Computed values

| compound | symmetry | functional | result | lab value |
|---|---|---|---|---|
| KZnCrO<sub>4</sub>F | #2 | r2SCAN | density 3.73 g/cm³; energy above competing phases -2 meV/atom; cohesive energy 4.36 eV/atom | - |
| Fe2O(CO2)F4 | P21/c | r2SCAN+U+rVV10 | density 3.08 g/cm³; energy above competing phases 82 meV/atom | - |
| Co4Sn6Te3S3 | R3 | r2SCAN | density 6.91 g/cm³; energy above competing phases 52 meV/atom; cohesive energy 3.61 eV/atom | - |
| ordered Nb<sub>3</sub>Sn<sub>0.25</sub>Ge<sub>0.75</sub> | #167 | r2SCAN | density 8.63 g/cm³; energy above competing phases 39 meV/atom; cohesive energy 6.06 eV/atom; states at Fermi level 1.41 per eV per atom | - |
| zincblende Ge<sub>0.5</sub>Si<sub>0.5</sub> | - | r2SCAN+rVV10 | density 3.95 g/cm³; energy above competing phases 13 meV/atom; cohesive energy 4.43 eV/atom | - |
| Sc<sub>15</sub>Os<sub>5</sub>C<sub>19</sub> | #8 | r2SCAN+rVV10 | density 6.74 g/cm³; energy above competing phases 34 meV/atom; cohesive energy 7.02 eV/atom; states at Fermi level 0.31 per eV per atom | - |
| BO | #58 | r2SCAN | density 2.03 g/cm³; energy above competing phases 208 meV/atom; cohesive energy 6.42 eV/atom | - |
| perovskite YTiO<sub>3</sub> | - | r2SCAN+U | density 5.28 g/cm³; energy above competing phases -42 meV/atom | - |
| ZnAl<sub>10</sub>O<sub>16</sub> | #160 | r2SCAN | density 3.93 g/cm³; energy above competing phases 29 meV/atom; cohesive energy 6.24 eV/atom | - |
| HfZr<sub>2</sub>N<sub>4</sub> | #227 | r2SCAN | density 7.33 g/cm³; energy above competing phases 51 meV/atom; cohesive energy 7.05 eV/atom | - |
| calcite LuBO<sub>3</sub> | - | r2SCAN | density 6.84 g/cm³; energy above competing phases 8 meV/atom; cohesive energy 7.09 eV/atom | LuBO3 (phase not stated): density 6.9 g/cm³ |
| AuSn<sub>2</sub>P<sub>3</sub> | #9 | r2SCAN | density 5.99 g/cm³; energy above competing phases 56 meV/atom; cohesive energy 3.38 eV/atom; states at Fermi level 0.01 per eV per atom | - |